Simulation summary

Q: What does r2SCAN give for Ti4Ga2CO [P-3m1]?
A: The unscreened plasma energy of the conduction electrons is 2.71 eV, the minimum unscreened ħω_p over polarizations is 1.49 eV, the lowest plasmon excitation energy is 15.84 eV, the −ε′/ε″ (633 nm) is 0.07, the fraction of incident sunlight absorbed by an opaque specimen is 44 % and the T_vis of a 10 nm film is 25 %.

Task: estimate the r2SCAN result for AuRhSr4 [P4/mmm].
Answer: unscreened plasma energy of the conduction electrons 1.77 eV, minimum unscreened ħω_p over polarizations 1.64 eV, lowest plasmon excitation energy 7.92 eV, −ε′/ε″ (633 nm) 0.68, fraction of incident sunlight absorbed by an opaque specimen 42 % and T_vis of a 10 nm film 39 %

Q: What does r2SCAN give for GaNi5Zn2 [I4/mmm]?
A: The unscreened plasma energy of the conduction electrons is 4.21 eV, the minimum unscreened ħω_p over polarizations is 3.76 eV, the lowest plasmon excitation energy is 14.98 eV, the −ε′/ε″ (633 nm) is 0.62, the fraction of incident sunlight absorbed by an opaque specimen is 36 % and the T_vis of a 10 nm film is 31 %.

Task: estimate the r2SCAN result for Au4IrLa8Rh3 [R-3m].
Answer: unscreened plasma energy of the conduction electrons 3.43 eV, minimum unscreened ħω_p over polarizations 3.23 eV, lowest plasmon excitation energy 11.05 eV, −ε′/ε″ (633 nm) 0.42, fraction of incident sunlight absorbed by an opaque specimen 44 % and T_vis of a 10 nm film 32 %

Q: What does r2SCAN give for Mg3Rh4W [P4/mmm]?
A: The unscreened plasma energy of the conduction electrons is 5.03 eV, the minimum unscreened ħω_p over polarizations is 2.84 eV, the lowest plasmon excitation energy is 13.86 eV, the −ε′/ε″ (633 nm) is 0.37, the fraction of incident sunlight absorbed by an opaque specimen is 36 % and the T_vis of a 10 nm film is 27 %.

Task: estimate the r2SCAN result for ScFe4In [F-43m].
Answer: unscreened plasma energy of the conduction electrons 3.08 eV, lowest plasmon excitation energy 14.38 eV, −ε′/ε″ (633 nm) 0.25, fraction of incident sunlight absorbed by an opaque specimen 39 %, T_vis of a 10 nm film 28 % and avg. Im ε_inter for λ from 800 to 2500 nm 53

Q: What does r2SCAN give for SrPt2InSb [P21/m]?
A: The unscreened plasma energy of the conduction electrons is 4.51 eV, the minimum unscreened ħω_p over polarizations is 3.99 eV, the lowest plasmon excitation energy is 12.49 eV, the −ε′/ε″ (633 nm) is 0.43, the fraction of incident sunlight absorbed by an opaque specimen is 39 % and the T_vis of a 10 nm film is 36 %.

Q: What does r2SCAN give for Ga5Mg3 [Cmcm]?
A: The unscreened plasma energy of the conduction electrons is 4.38 eV, the minimum unscreened ħω_p over polarizations is 3.42 eV, the lowest plasmon excitation energy is 13.48 eV, the fraction of incident sunlight absorbed by an opaque specimen is 34 %, the T_vis of a 10 nm film is 7 % and the spectral extent of optical hyperbolicity is 0.00 eV.

Task: estimate the r2SCAN result for AgAuInSc [F-43m].
Answer: unscreened plasma energy of the conduction electrons 4.91 eV, lowest plasmon excitation energy 11.50 eV, −ε′/ε″ (633 nm) 0.38, fraction of incident sunlight absorbed by an opaque specimen 43 %, T_vis of a 10 nm film 28 % and avg. Im ε_inter for λ from 800 to 2500 nm 23

Task: estimate the r2SCAN result for FeGaIr [P-62m].
Answer: unscreened plasma energy of the conduction electrons 3.95 eV, minimum unscreened ħω_p over polarizations 3.83 eV, lowest plasmon excitation energy 19.35 eV, fraction of incident sunlight absorbed by an opaque specimen 42 %, T_vis of a 10 nm film 19 % and spectral extent of optical hyperbolicity 0.00 eV

Task: estimate the r2SCAN result for BaPt2SbSn [P4/nmm].
Answer: unscreened plasma energy of the conduction electrons 4.56 eV, minimum unscreened ħω_p over polarizations 3.73 eV, lowest plasmon excitation energy 12.06 eV, −ε′/ε″ (633 nm) 0.39, fraction of incident sunlight absorbed by an opaque specimen 43 % and T_vis of a 10 nm film 37 %

Task: estimate the r2SCAN result for BaCu5In [I-4m2].
Answer: unscreened plasma energy of the conduction electrons 4.32 eV, minimum unscreened ħω_p over polarizations 4.23 eV, lowest plasmon excitation energy 11.40 eV, −ε′/ε″ (633 nm) 0.89, fraction of incident sunlight absorbed by an opaque specimen 35 % and T_vis of a 10 nm film 36 %

Task: estimate the r2SCAN result for TiPd12Bi3 [P4/mmm].
Answer: unscreened plasma energy of the conduction electrons 3.16 eV, minimum unscreened ħω_p over polarizations 2.57 eV, −ε′/ε″ (633 nm) 0.01, fraction of incident sunlight absorbed by an opaque specimen 38 %, T_vis of a 10 nm film 14 % and spectral extent of optical hyperbolicity 0.00 eV

Q: What does r2SCAN give for Zn5Al2 [P4/mbm]?
A: The unscreened plasma energy of the conduction electrons is 7.72 eV, the minimum unscreened ħω_p over polarizations is 6.35 eV, the lowest plasmon excitation energy is 13.14 eV, the −ε′/ε″ (633 nm) is 1.5, the fraction of incident sunlight absorbed by an opaque specimen is 15 % and the T_vis of a 10 nm film is 11 %.

Q: What does r2SCAN give for Ag5Ca2Ga5 [Pmmm]?
A: The unscreened plasma energy of the conduction electrons is 5.63 eV, the minimum unscreened ħω_p over polarizations is 5.03 eV, the lowest plasmon excitation energy is 11.59 eV, the −ε′/ε″ (633 nm) is 0.68, the fraction of incident sunlight absorbed by an opaque specimen is 31 % and the T_vis of a 10 nm film is 28 %.

Q: What does r2SCAN give for Eu2Ge3Li [Pnnm]?
A: The unscreened plasma energy of the conduction electrons is 1.49 eV, the minimum unscreened ħω_p over polarizations is 0.39 eV, the lowest plasmon excitation energy is 13.57 eV, the fraction of incident sunlight absorbed by an opaque specimen is 58 %, the T_vis of a 10 nm film is 33 % and the spectral extent of optical hyperbolicity is 0.00 eV.